Computed values

A C_O-N_O pair in monoclinic HfO2 (lowest-energy configuration for each charge state) was studied in HSE06 hybrid DFT (remark: the supercell may bias an open shell's anisotropy; not checked against measurements), where its strain derivative of the defect formation energy, dE_f/dε, for biaxial tension in the (001) plane, q = +2, EF at the VBM equals -38 meV/% and its dE^f/dε under [100] uniaxial tension, charge state +2, EF = EV equals -3 meV/%.
Cd_Al in corundum (Al2O3) (lowest-energy configuration for each charge state) was studied in HSE06 hybrid DFT (remark: the supercell may bias an open shell's anisotropy; not checked against measurements), where its rate of change of formation energy with (001) in-plane biaxial tensile strain at charge 0 equals -306 meV/%, its lowest slope of formation energy vs. tensile strain among defect orientations, uniaxial stress along [100], charge 0 equals -125 meV/% and its strain sensitivity of the defect formation energy under [100] uniaxial tensile stress, signed maximum over orientations (q = 0) equals -84 meV/%.
Within HSE06 hybrid DFT, Co on Ga's site in InGaZnO4 (P2/m) (with its cations ordered, in its lowest form at each charge) (remark: the supercell may bias an open shell's anisotropy; not checked against measurements) is found to have a strain derivative of the defect formation energy, dE_f/dε, for biaxial tension in the (001) plane, q = -1, EF at the VBM of -96 meV/% and a dE^f/dε under [100] uniaxial tension, charge state -1, EF = EV of -12 meV/%.
Cu on Hf's site in HfSiO4 (I41/amd) (in its lowest form at each charge) was studied in HSE06 hybrid DFT (remark: the supercell may bias an open shell's anisotropy; not checked against measurements), where its strain derivative of the defect formation energy, dE_f/dε, for biaxial tension in the (001) plane, q = -2, EF at the VBM equals 83 meV/%, its minimum ∂E_form/∂ε over orientations, uniaxial tension along [100] with lateral relaxation, charge state -2, Fermi level at Ev equals 30 meV/% and its upper limit over orientations of the formation energy vs. tensile strain slope, uniaxial stress along [100], charge -2, Fermi energy at the valence band edge equals 48 meV/%.
A B_Si-P_Si pair in α-quartz SiO2 (lowest-energy configuration for each charge state) was studied in HSEsol (remark: the supercell may bias an open shell's anisotropy; not checked against measurements), where its strain derivative of the defect formation energy, dE_f/dε, for biaxial tension in the (001) plane, q = +1, EF at the VBM equals 118 meV/%, its minimum ∂E_form/∂ε over orientations, uniaxial tension along [100] with lateral relaxation, charge state +1, Fermi level at Ev equals 34 meV/% and its upper limit over orientations of the formation energy vs. tensile strain slope, uniaxial stress along [100], charge +1, Fermi energy at the valence band edge equals 63 meV/%.
A B_Si-P_Si pair in beta-Si3N4 (#176) (lowest-energy configuration for each charge state) was studied in r2SCAN meta-GGA (remark: the supercell may bias an open shell's anisotropy; not checked against measurements), where its strain derivative of the defect formation energy, dE_f/dε, for biaxial tension in the (001) plane, q = +1, EF at the VBM equals 176 meV/%, its minimum ∂E_form/∂ε over orientations, uniaxial tension along [100] with lateral relaxation, charge state +1, Fermi level at Ev equals 45 meV/% and its upper limit over orientations of the formation energy vs. tensile strain slope, uniaxial stress along [100], charge +1, Fermi energy at the valence band edge equals 61 meV/%.
Within r2SCAN meta-GGA, Sc_Mg in MgO (#225) (lowest-energy configuration for each charge state) (remark: the supercell may bias an open shell's anisotropy; not checked against measurements) is found to have a biaxial strain coefficient of the defect formation energy ((001) plane, tensile positive), lowest value over all orientations, charge state 0 of -123 meV/%, a largest (most positive or least negative) strain derivative of the formation energy among defect orientations, (001) biaxial tension, q = 0 of -77 meV/%, a lowest slope of formation energy vs. tensile strain among defect orientations, uniaxial stress along [110], charge 0 of -59 meV/% and a strain sensitivity of the defect formation energy under [110] uniaxial tensile stress, signed maximum over orientations (q = 0) of -36 meV/%.
Within r2SCAN meta-GGA, Cr_Zr in monoclinic ZrO2 (lowest-energy configuration for each charge state) (remark: the supercell may bias an open shell's anisotropy; not checked against measurements) is found to have a rate of change of formation energy with (001) in-plane biaxial tensile strain at charge 0 of 183 meV/% and a formation energy change per unit tensile strain under [100] uniaxial stress, defect charge 0 of 23 meV/%.
Within HSE06 hybrid DFT, Ni_Ga in monoclinic Ga2O3 (lowest-energy configuration for each charge state) (remark: the supercell may bias an open shell's anisotropy; not checked against measurements) is found to have a strain derivative of the defect formation energy, dE_f/dε, for biaxial tension in the (001) plane, q = -1, EF at the VBM of -44 meV/% and a dE^f/dε under [100] uniaxial tension, charge state -1, EF = EV of -11 meV/%.
Within r2SCAN meta-GGA, an O_N-V_Si pair in Si2N2O (#36) (lowest-energy configuration for each charge state) (remark: the supercell may bias an open shell's anisotropy; not checked against measurements) is found to have a rate of change of formation energy with (001) in-plane biaxial tensile strain at charge 0 of 74 meV/% and a formation energy change per unit tensile strain under [100] uniaxial stress, defect charge 0 of 40 meV/%.
Within r2SCAN meta-GGA, Cd_In in c-In2O3 (lowest-energy configuration for each charge state) (remark: the supercell may bias an open shell's anisotropy; not checked against measurements) is found to have a biaxial strain coefficient of the defect formation energy ((001) plane, tensile positive), lowest value over all orientations, charge state 0 of -33 meV/%, a largest (most positive or least negative) strain derivative of the formation energy among defect orientations, (001) biaxial tension, q = 0 of -23 meV/%, a lowest slope of formation energy vs. tensile strain among defect orientations, uniaxial stress along [110], charge 0 of -21 meV/% and a strain sensitivity of the defect formation energy under [110] uniaxial tensile stress, signed maximum over orientations (q = 0) of 5 meV/%.
N_O in cubic Y2O3 (#206) (lowest-energy configuration for each charge state) was studied in HSE06 hybrid DFT (remark: the supercell may bias an open shell's anisotropy; not checked against measurements), where its (dE_f/dε_∥)_min over orientations, (001) biaxial strain, tension positive, q = +2, EF = E_VBM equals -118 meV/%, its (dE_f/dε_∥)_max over orientations, (001) biaxial strain, tension positive, q = +2, EF = E_VBM equals 59 meV/%, its minimum ∂E_form/∂ε over orientations, uniaxial tension along [110] with lateral relaxation, charge state +2, Fermi level at Ev equals -57 meV/% and its upper limit over orientations of the formation energy vs. tensile strain slope, uniaxial stress along [110], charge +2, Fermi energy at the valence band edge equals 52 meV/%.
Within HSEsol, an In_Sn-H_i pair in tetragonal rutile SnO2 (lowest-energy configuration for each charge state) (remark: the supercell may bias an open shell's anisotropy; not checked against measurements) is found to have a strain derivative of the defect formation energy, dE_f/dε, for biaxial tension in the (001) plane, q = +1, EF at the VBM of -110 meV/%, a minimum ∂E_form/∂ε over orientations, uniaxial tension along [100] with lateral relaxation, charge state +1, Fermi level at Ev of -50 meV/% and an upper limit over orientations of the formation energy vs. tensile strain slope, uniaxial stress along [100], charge +1, Fermi energy at the valence band edge of 6 meV/%.
Na_Ca in α-CaF2 (lowest-energy configuration for each charge state) was studied in DD-r2SCAN (remark: the supercell may bias an open shell's anisotropy; not checked against measurements), where its biaxial strain coefficient of the defect formation energy ((001) plane, tensile positive), lowest value over all orientations, charge state 0 equals -67 meV/%, its largest (most positive or least negative) strain derivative of the formation energy among defect orientations, (001) biaxial tension, q = 0 equals 1 meV/%, its lowest slope of formation energy vs. tensile strain among defect orientations, uniaxial stress along [110], charge 0 equals -23 meV/% and its strain sensitivity of the defect formation energy under [110] uniaxial tensile stress, signed maximum over orientations (q = 0) equals 0 meV/%.
Within HSE06 hybrid DFT, Mn_Ge in rutile GeO2 (lowest-energy configuration for each charge state) (remark: the supercell may bias an open shell's anisotropy; not checked against measurements) is found to have a rate of change of formation energy with (001) in-plane biaxial tensile strain at charge 0 of 14 meV/% and a formation energy change per unit tensile strain under [100] uniaxial stress, defect charge 0 of 4 meV/%.